First-principles data

Within r2SCAN on r2SCAN+rVV10 geometries, a Hf atom (in C3H9HfO3; bonded to 3 O, and to Si of the surface) of the adsorbed product of the step Si-H* + Hf(OMe)4 → Si-Hf(OMe)3* + MeOH on silicon (100) surface in the 2×1 reconstruction with one hydrogen atom bonded to each dimer atom (surface coverage 0.85 nm⁻²) (remark: the product may have lower forms) is found to have a Hf Bader charge (ground state) of 2.33 e.
Interstitial Au in monoclinic HfO2 (space group P21/c) (charge +3, atom: Hf with 7 O at 2.01 to 2.28 Å and 1 Au at 2.64 Å, 2.6 Å from the defect) was studied in DFT-r2SCAN, where its net Bader charge on Hf in the ground state equals 2.59 e and its Δq_Bader(Hf) relative to the pristine bulk equals -0.06 e.
A vacancy of O next to interstitial H in HfZrO4 (space group Pc) (polar orthorhombic phase, Hf and Zr in alternate (001) planes, charge +1, on the O site with 2 Hf at 2.04 to 2.14 Å and 1 Zr at 2.17 Å, atom: Hf with 1 H at 2.10 Å and 6 O at 2.10 to 2.20 Å, 2.1 Å from the defect) was studied in DFT-r2SCAN (remark: the H fills the vacancy), where its net Bader charge on Hf in the ground state equals 2.61 e and its Δq_Bader(Hf) relative to the pristine bulk equals -0.05 e.
Within r2SCAN on r2SCAN+rVV10 geometries, a Hf atom (in C9H24HfN3; bonded to 3 N, H and 2 C, and to N of the surface) of the adsorbed product of the step Hf(NEtMe)4 → Hf(NEtMe)3* + NEtMe* on clean (0001) surface of β-Si₃N₄ (surface coverage 0.67 nm⁻²) (remark: the surface is metastable, as it has a lower form; the product may have lower forms; less sure, as electrons probably drifted into a level that the hole pulls down) is found to have a Bader charge of Hf with the core hole (hole charge included) of 2.27 e and a number of electrons gained by the adsorbate on core-hole formation from Bader analysis, which overestimates the charge transfer of 0.42.
A Hf atom (bonded to 6 O at 2.05 to 2.19 Å; 3.0 Å from the defect's centre; 2.9 Å into the amorphous HfO2 from the electrode's outer plane) at an N vacancy (in the electrode's outer plane) in a stack of amorphous HfO2 between TiN(001) electrodes with 5.2 more O per nm² was studied in DFT-r2SCAN (remark: one small model of the interface; the stack has a lower, rebuilt form; atoms move off their sites), where its Hf Bader charge (ground state) equals 2.70 e and its electron gain Δn at the core-hole site (bands within ~1 eV of E_F) equals 0.33.
Within r2SCAN on r2SCAN+rVV10 geometries, a Hf atom (in C11H24HfN3; bonded to 3 N and 5 C, and to O of the surface) of reacted HfCp(NMe2)3 (turned into C11H24HfN3 (with H from the slab, on O)) on hydroxylated anatase TiO2(001), with 4.7 terminal OH per nm² (coverage 0.78 per nm²) (remark: the real surface's full reconstruction is left out; other products may be lower) is found to have a Hf Bader charge (ground state) of 2.33 e, a Bader charge of Hf with the core hole (hole charge included) of 2.29 e and a number of electrons gained by the adsorbate on core-hole formation from Bader analysis, which overestimates the charge transfer of 0.14.
A Hf atom (in C9H16HfN2; bonded to 2 N and 5 C, and to O of the surface) of the adsorbed product of the step O-Hf(C5H5)(NMe2)2* + H → O-Hf(C5H5)(NMe2)(NMeCH2)* + H2 (earlier: HfCp(NMe2)3 binds at O-H and loses NMe2 as HNMe2) on SiO₂(101) (α-cristobalite, single SiOH: 4.9 nm⁻²) (surface coverage 0.61 nm⁻²) was studied in r2SCAN on r2SCAN+rVV10 geometries (remark: the product may have lower forms), where its Hf Bader charge (ground state) equals 2.31 e, its Bader charge of Hf with the core hole (hole charge included) equals 2.25 e, its local spin moment m_s(Hf) in the ground state equals 0.16 μ_B, its site-resolved Hf spin moment after core-hole creation equals 0.45 μ_B and its number of electrons gained by the adsorbate on core-hole formation from Bader analysis, which overestimates the charge transfer equals 0.18.
Within DFT-r2SCAN, a Hf atom (bonded to 7 O at 2.01 to 2.71 Å and 1 N at 2.63 Å; 2.8 Å into the amorphous HfO2 from the electrode's outer plane) in a stack of amorphous HfO2 between TaN(001) electrodes (remark: one small model of the interface) is found to have a Hf Bader charge (ground state) of 2.67 e and an electron gain Δn at the core-hole site (bands within ~1 eV of E_F) of 0.59.